Calculated properties

DFT (r2SCAN) predicts that CuPt3Sr2 in R-3m has a plasma frequency of 4.18 eV, a rms Fermi velocity of 5.17 ×10⁵ m/s, a resistivity times mean free path of 15.7 ×10⁻¹⁶ Ω m², a lowest plasma frequency of 3.95 eV, a highest plasma frequency of 4.28 eV and a resistivity times mean free path along best axis of 15.2 ×10⁻¹⁶ Ω m².

r2SCAN+rVV10 gives 1T-SnS2 a bulk over shear modulus of 1.58, a longitudinal sound speed of 3.88 km/s, a transverse sound speed of 2.27 km/s, a mean sound speed of 2.52 km/s, a Debye temperature of 263 K and a minimum lattice thermal conductivity of 0.58 W/(m K).

DFT (r2SCAN) gives Fe6RhIr in P4/mmm a mean interband ε2 from 800 to 2500 nm of 41.

DFT (r2SCAN) gives Sc3Ce2Si4 in Pnma an electrons per atom (filled shells, Ce 5d) of 2.4, a band centre from the Fermi level (filled shells, Ce 5d) of -2.24 eV, an electrons per atom (filled shells, Ce 4f) of 1.1, a band centre from the Fermi level (filled shells, Ce 4f) of -0.43 eV, an electrons per atom (filled shells, Sc 3d) of 1.8 and a band centre from the Fermi level (filled shells, Sc 3d) of -1.71 eV.

DFT (r2SCAN) gives Cd4GeS6 in Cc a hole mass (at 8° from a) of 0.81 m_e, a hole mass (along b) of 1.3 m_e and a hole mass (at 8° from the normal to the ab plane) of 3.1 m_e.

DFT (r2SCAN) gives TlPTeO5 in P-1 a mean Bader basin volume (Tl) of 31.4 Å³, a mean Bader basin volume (P) of 2.9 Å³, a mean Bader basin volume (Te) of 19.3 Å³ and a mean Bader basin volume (O) of 15.6 Å³.

r2SCAN+U+rVV10 shifted to the HSE06 gap predicts that VCuCsCl6 in C2 has a refractive index at long wavelengths of 1.77, an electronic permittivity of 3.13, a refractive index at 589 nm of 1.84, a birefringence at long wavelengths of 0.132, a birefringence at 589 nm of 0.175 and an onset of direct absorption at 1 per μm of 2.62 eV.

DFT (r2SCAN) gives InLaTeO6 in P-31c a distance to the next valence band of 0.00 eV.